DFT results

* (101) surface of α-cristobalite SiO2 with a single-silanol density of 4.9 nm⁻², C atom (bonded to 2 H, O and C; one of 5 alike) of intact adsorbed Ta(OEt)5, θ = 0.61 nm⁻²: r2SCAN+rVV10 bond length C-H 1.10 Å, bond length C-O 1.41 Å, bond length C-C 1.51 Å, height above the adsorbate-free surface's top heavy atom 1.5 Å
* bare Ru(0001), C atom (bonded to H, 2 C and Ru; one of 5 alike) of intact adsorbed RuCpEt(CO)2, coverage 0.99 per nm²: r2SCAN+rVV10 (remark: at best metastable, as a reacted form is lower) bond length C-H 1.08 Å, shortest bond length C-C 1.41 Å, longest bond length C-C 1.42 Å, bond length C-Ru 2.33 Å, height above the adsorbate-free surface's top heavy atom 3.3 Å
* hydroxyl-covered monoclinic HfO2(-111) with OH densities of 2.3 nm⁻² (terminal) and 2.3 nm⁻² (bridging), C atom (bonded to H and 2 C; one of 3 alike) of intact adsorbed pyridine, θ = 0.76 nm⁻²: r2SCAN+rVV10 bond length C-H 1.08 Å, shortest bond length C-C 1.38 Å, longest bond length C-C 1.39 Å, height above the adsorbate-free surface's top heavy atom 2.7 Å